We ran r2SCAN+rVV10 on a free-standing (100) film of 2 cation layers cut from polar orthorhombic (Pca21) ZrO2 (polar axis c, with 2 H2O taken up on each face per 26 Å² cell) (remark: not checked against measurements; sensitive to the arrangement of H) and found that its magnitude of the difference between its faces' vacuum levels is 0.00 eV. We ran rev-vdW-DF2 on the band of the Si-Ge stretch of GeH3 bonded to Si (mixed with the motion of the slab's own bonds; one mode per cell) at the reacting site after the step GeH4(g) → GeH3* + H* (at the two atoms of one dimer (bare Si and bare Si)) on clean Si0.75Ge0.25(001)-2×1 (simulation cell of 2.4 nm²) (remark: the product may have lower forms) and found that its harmonic wavenumber is 404 cm-1. We ran r2SCAN on wurtzite GaN with Ca on 16.7% of the cation sites and Si on 16.7% of the cation sites ((0001) film at -2% biaxial strain, one quasi-random Ga32Ca8Si8N48 cell, single domain) (remark: not checked against measurements; functionals disagree widely) and found that its piezoelectric constant e33 is 0.19 C/m². We ran LC-ωPBE on a Si_3≡C• defect near the interface of SiO2 on the polar faces of 4H-SiC (0.8 Å into the 4H-SiC from interface 2, the C face, (000-1), of 4H-SiC against SiO2, total charge 0, reaction: C• + H2 → C-H + H) (remark: one path at one site in one model; the same calculation in HSE06 missed its lab check) and found that its energy of the initial state relative to the neutral dangling bond alone and H2 in the gas is 0.70 eV, its energy of the transition state relative to the neutral dangling bond alone and H2 in the gas is 0.81 eV and its reaction energy from separated reactants to separated products is -0.01 eV. We ran ωB97M-V//r2SCAN+rVV10 on dicobalt hexacarbonyl tert-butylacetylene adsorbed on non-crystalline SiO2 with 4.1 surface OH groups per square nanometer (supercell area of 1.45 nm²) (remark: not checked against measurements; its electronic state is in doubt; one patch of a glass that a learned potential made; the slab has a lower form) and found that its molecular adsorption energy (negative if bound) is -1.16 eV. We ran DD-r2SCAN on a Nb(Ga) center in hexagonal gallium mononitride (M_tot = 1 μ_B at q = +1, M_tot = 2 μ_B at q = 0) (remark: such barriers missed their lab check, and real ones can be far lower) and found that its classical capture barrier from the configuration-coordinate curves (electron capture at charge +1) is 0.01 eV, its Marcus capture barrier (electron capture at charge +1) is 0.01 eV and its Marcus capture barrier (hole capture at charge 0) is 2.50 eV. When the reaction Ni(tmeda)Cl2(g) + [Al(CH3)3]2(g) → Ni(s) + 2 Al(CH3)2Cl(g) + tmeda(g) + C2H2(g) + 2 H2(g) (tmeda: tetramethylethylenediamine) is calculated with ωB97M-V with measured sublimation enthalpies (remark: this method missed its lab check), the reaction enthalpy at 298 K is 2.59 eV. When the aqueous conversion of [WO2(C2H4NO2)(C2H5NO2)(OH)] (distorted octahedral, singlet, ligand bound by 1 amine N and 2 carboxyl O, protonated at amine N) to [WO2(C2H4NO2)(C2H5NO2)(OH)(H2O)] (octahedral, singlet, ligand bound by 2 carboxyl O, protonated at amine N) (balanced by liquid water; ligand, in any protonation state: glycinate) is calculated with r2SCAN-D4/SMD//B3LYP-D4 with no outer waters (remark: not checked against measurements), the standard Gibbs energy change at 25 °C is 23.9 kJ/mol. When an O atom (bonded to 1 Ga and 3 Zn at 1.87 to 2.09 Å) in amorphous phase of In-Ga-Zn-O with 1:1:4 cation stoichiometry (melt-quench model no. 3, without defects) is calculated with r2SCAN (remark: such values missed their lab check; a learned potential made the glass), the quadrupole coupling C_Q of ¹⁷O is 1.89 MHz and the field-gradient asymmetry η is 0.44. We ran r2SCAN+rVV10 on the reaction Hf(NMe2)4 → C8H23HfN4* + H* (by C-H scission, with the H going to the surface's O; Hf(NMe2)4 = tetrakis(dimethylamido)hafnium) on (110)-oriented Mo with a (2×1) superstructure of O in threefold hollows (one O per two surface Mo atoms) (supercell area of 1.12 nm²) (remark: not checked against measurements; other bonds change too) and found that its reaction energy (from the separated reactants to the adsorbed products) is -2.54 eV. When NiAl (CsCl prototype), Σ5 (210)[001] symmetric tilt GB, Al on Ni site (a single antisite in a boundary cell of area 0.73 nm²) is calculated with PBEsol (remark: not checked against measurements), the segregation energy from a substitutional site in bulk NiAl (negative if bound) (most stable site) is -1.07 eV. When Ti in place of Ga at the 180° domain wall on (10-10) in wurtzite GaN (the zigzag inversion boundary IDB*, charge +1, one defect per 99 Å² of wall, wall moving held flat) is calculated with PBEsol on r2SCAN+rVV10 geometries (remark: not checked against measurements), the barrier for the same area of wall without the defect is 3.305 eV. When a two-atom system of uncharged Ag and Tl in free space (lowest state identified, atoms colliding head-on, vs. initial relative kinetic energy) is calculated with scalar-relativistic Hartree-Fock (remark: not checked against measurements; lacks spin-orbit coupling, which matters here), the distance of closest approach (at 1 eV) is 2.281 Å, the distance of closest approach (at 3 eV) is 2.099 Å, the distance of closest approach (at 10 eV) is 1.830 Å, the distance of closest approach (at 30 eV) is 1.571 Å and the distance of closest approach (at 100 eV) is 1.284 Å. When gaseous Ga(SiH3)2 (name: bis(silyl)gallium) is calculated with PBE0-D3(BJ)//ωB97X-D3(BJ) (remark: not checked against measurements), the vertical ionization energy is 7.12 eV, the adiabatic ionization energy is 6.24 eV, the vertical electron affinity is 1.09 eV, the adiabatic electron affinity is 1.85 eV and the anion vertical detachment energy is 2.43 eV. When Hf(NEt2)4 adsorbed on hydroxylated α-Al2O3(0001), with 15.3 bridging OH per nm² (coverage 0.73 × 10¹⁴ cm⁻², molecular state) is calculated with r2SCAN+rVV10 (remark: not checked against measurements), the adsorption energy (negative if bound) is -1.26 eV. We ran rev-vdW-DF2//r2SCAN+rVV10 on the reaction N-H* + MoO2(acac)2 → N-MoO2(acac)* + Hacac (MoO2(acac)2 = bis(acetylacetonato)dioxomolybdenum) at a full inhibitor layer of acetylacetone (enol) (bound by Hacac + NH2* → C5H7O2* + NH3; 3.4 per nm²) on a-Si3N4 with 4.3 NH2/nm² and 4.3 NH/nm² (supercell area of 1.16 nm²) (remark: not checked against measurements; crowded by its periodic images; from a constrained structure, not a true saddle; its edge-sharing tetrahedra may be unusually reactive; one patch of a glass that a learned potential made; the slab has a lower form) and found that its activation barrier (from the adsorbed state) is 4.77 eV. We ran LAK on r2SCAN geometries on phosphorus-doped 4H-SiC (P6_3mc) with [P_Si] = 3.8×10²⁰ cm⁻³ (0.781% of that sublattice) (periodic supercell, dopant charge state q = 0, k site next to 4 C, undoped r2SCAN cell parameters, site point group 3m, SOC not included) (remark: not checked against measurements; another form is close in energy, and other methods may prefer it) and found that its band velocity relative to the undoped band's (corrected for the array's band folding, at the Fermi surface) is 0.99, its spectral weight kept by the unfolded band (at the Fermi surface) is 82 %, its share of the band on P (at the Fermi surface) is 2.7 % and its share of the band on the replaced atom before doping (at the Fermi surface) is 0.5 %. When hexagonal strontium aluminum silicide SrAlSi (space group P-6m2) is calculated with RPBE + Boltzmann transport with electron-phonon scattering (remark: the same calculation in r2SCAN missed its lab check on Hall coefficients for a constant mean free path; the functionals disagree on the Hall coefficient's sign), the ordinary weak-field Hall coefficient at 295 K (negative if electron-like) (field along a) is 1.60 ×10⁻¹⁰ m³/C, the ordinary weak-field Hall coefficient at 295 K (negative if electron-like) (field along c) is -2.28 ×10⁻¹⁰ m³/C, the ordinary weak-field Hall coefficient at 295 K (negative if electron-like) (averaged over directions) is 0.308 ×10⁻¹⁰ m³/C and the phonon-limited Hall mobility at 295 K (from the means over directions) is 0.52 cm²/(V s). When gaseous GeMeCl3 (name: trichloro(methyl)germane) is calculated with ωB97M-V//ωB97X-D3(BJ), the Cl 3p share of the orbital emptied by vertical ionization is 65 %, the C 2p share of the orbital emptied by vertical ionization is 27 % and the root-mean-square radius of the orbital emptied by vertical ionization is 2.2 Å. When the reaction Si-C + HF → Si-F + H-C of one molecule with one Si-C bond in non-crystalline SiCN hydrogenated to 39 at.% H (cell formula Si36N22C28H54) (one bond chosen as representative, 1.89 Å long, coordination 3 N + 1 C at the attacked Si and 2 H + 2 Si at the leaving C, angles to the bond at that C 107°, 110°, 115°) is calculated with PBE0-D3(BJ) on r2SCAN+rVV10 geometries (remark: not checked against measurements; the glass is a bond-switching model), the energy of the molecule beside the bond before it reacts (relative to the free gas and the empty glass) is -0.30 eV. When an O atom (bonded to 3 Ga; 3.01 Å from the defect) at interstitial H (charge -1; as a hydroxyl; nearest metals Ga at 2.6 Å, Ga at 2.6 Å, Ga at 2.8 Å, Ga at 2.8 Å and Ga at 2.9 Å) in a-Ga2O3 is calculated with LAK on r2SCAN geometries (remark: such values missed their lab check; a learned potential made the glass; metals trap two of the electrons, and in HSE06 such forms are almost never as stable as charge +1), the quadrupole coupling C_Q of ¹⁷O is 6.21 MHz. When the gas-phase reaction AlCpI2 → AlCp + I2 is calculated with ωB97M-V//PBE0-D3(BJ) (remark: not checked against measurements), the reaction enthalpy at 298 K is 295.7 kJ/mol. We ran DD-PBE0 on HSE06 geometries on the (Pt(Si)–B(Si)) defect complex in elemental silicon-I (defect charge 0, electron spin 1/2, point symmetry close to C_3v) and found that its net spin on all the B atoms is 0.23 electrons, its net spin on all the Pt atoms is 0.13 electrons and its net spin on all the Si atoms is 0.64 electrons. We ran ωB97M-V//r2SCAN+rVV10 on the reaction O-H* + Hf(MeCp)2Me(OMe) → O-Hf(MeCp)2Me* + MeOH (Hf(MeCp)2Me(OMe) = methoxo(methyl)bis(methylcyclopentadienyl)hafnium) at a full inhibitor layer of bis(dimethylamino)dimethylsilane (bound by SiMe2(NMe2)2 + H* → SiC4H12N* + C2H7N; 1.7 per nm²) on non-crystalline HfO2 with 6.7 surface OH groups per square nanometer (supercell area of 1.19 nm²) (remark: not checked against measurements; a surface atom is drawn up, over an unknown barrier; from a constrained structure, not a true saddle; one patch of a glass that a learned potential made) and found that its transition-state energy (relative to the separated reactants) is 0.95 eV, its activation barrier (from the adsorbed state) is 1.81 eV and its shift of the transition-state energy by the inhibitor (inhibited less uninhibited surface, each at its best site) is 1.70 eV. We ran r2SCAN+rVV10 on wurtzite-type AlN with boron on 25% of the cation sites, filling adjoining basal planes sequentially (Al36B12N48 supercell, zero stress) (remark: this method missed its lab check) and found that its electromechanical coupling kt² is 5.3 %. When In on Sn's site in free-standing monolayer 1T-SnS2 is calculated with r2SCAN+rVV10 + SOC (remark: such values missed their lab check), the transition level above valence band (+1/-1) is 0.50 eV, the transition level below conduction band (+1/-1) is 1.46 eV and the transition level relative to the vacuum level (+1/-1) is -6.61 eV. We ran HSE06 on r2SCAN geometries on a Ga atom (bonded to 4 O at 1.79 to 1.90 Å) (the higher in coupling of 2 such) in amorphous phase of In-Ga-Zn-O with 1:2:1 cation stoichiometry (melt-quench model no. 1, without defects) (remark: such values missed their lab check; a learned potential made the glass; the sign means little, as η is near 1) and found that its quadrupole coupling C_Q of ⁷¹Ga is 31.8 MHz. When the aqueous cleavage of the Si-Si bond of SiH3-SiH3 (a cluster model of silicon) by acid hydrolysis with H3O⁺ (1 M etchant, +3 explicit H2O, direct reaction, no adduct formed) is calculated with ωB97M-V/SMD//B3LYP-D4 (remark: this method missed its lab check; probably too high, as the hydronium must stay beside the bond), the gas-phase electronic part of the Gibbs energy barrier at 25 °C is 157.1 kJ/mol, the continuum solvation part of the Gibbs energy barrier at 25 °C is -34.5 kJ/mol, the zero-point part of the Gibbs energy barrier at 25 °C is -1.2 kJ/mol, the thermal enthalpy part of the Gibbs energy barrier at 25 °C is -4.2 kJ/mol and the entropic (-TΔS) part of the Gibbs energy barrier at 25 °C is 55.4 kJ/mol. When a Zr(Al) center in YAG (yttrium aluminium garnet) (Wyckoff 16a site, 6-fold coordinated by O, mean neighbour distance 1.92 Å) is calculated with r2SCAN with HSE06 band edges + a polaron self-interaction correction (remark: less sure for a partly filled d or f shell; the host's gap may be too narrow; this method missed its lab check), the transition level above valence band (+1/0) is 5.31 eV and the transition level below conduction band (+1/0) is 0.94 eV. When Ti_Ir in Ir(100) (site depth 1.8 Å) is calculated with RPBE on rescaled rev-vdW-DF2 geometries (remark: the same calculation in rev-vdW-DF2 missed its lab check on pure metals; the real surface reconstructs, unlike this one), the substitution energy (Ti taken from solid Ti, Ir returned to solid Ir) is -2.77 eV and the segregation energy (from the like site 3.8 Å deep, negative if this site is favored) is -0.45 eV. When the gas-phase addition MoO2(acac)2 + SiH4 → MoH(O)(SiH3O)(acac)2 (acac: acetylacetonate) is calculated with transition-state theory with Eckart tunneling on PW6B95-D3(BJ)//ωB97X-D3(BJ) (remark: not checked against measurements; may be far slower at low pressure), the log10 of the rate constant in cm³ molecule⁻¹ s⁻¹ (100 °C, high-pressure limit) is -30.6, the log10 of the rate constant in cm³ molecule⁻¹ s⁻¹ (200 °C, high-pressure limit) is -27.0, the log10 of the rate constant in cm³ molecule⁻¹ s⁻¹ (300 °C, high-pressure limit) is -24.7 and the log10 of the rate constant in cm³ molecule⁻¹ s⁻¹ (400 °C, high-pressure limit) is -23.1. We ran transition-state theory on HSE06-D3(BJ)//r2SCAN+rVV10 on the reaction O-H* + Ru(tmm)(CO)3 → O-Ru(CO)3(tmm·H)* (Ru(tmm)(CO)3 = tricarbonyl(trimethylenemethane)ruthenium) at a full inhibitor layer of 3-hexyne (bound by hexyne + H* → C6H11*; 2.7 per nm²), less one molecule per cell, on amorphous TiO2 with 4.1 OH per nm² (1.46 nm² cell, gas at 10 Pa) (remark: not checked against measurements; one patch of a glass that a learned potential made; with estimated vibrations) and found that its Arrhenius activation energy of the reaction from the adsorbed state (250 °C) is 1.25 eV, its log10 of the rate constant of the reaction from the adsorbed state in s⁻¹ (250 °C) is 0.1, its log10 of the reverse rate constant in s⁻¹ (250 °C) is 1.7 and its log10 of the forward rate per site in s⁻¹, ignoring the reverse reaction (250 °C) is -7.2.